DFT results

Task: estimate the PBEsol+SOC result for BaOsF6 (R-3m).
Answer: magnetic moment 0.18 μB/atom

Q: What does DFT (PBEsol) give for tetragonal LuScNb2Si2 (P4mm)?
A: The DOS within ~0.4 eV of EF is 0.783 states/eV per atom.

Q: What does r2SCAN+D3(BJ) give for triclinic C5H5N3O (P-1) (at 8 GPa)?
A: The calculated band gap Eg is 1.94 eV.

Q: What does HSE06+D3(BJ) give for VTiMoS6 (P3m1)?
A: The calculated band gap Eg is 0.00 eV.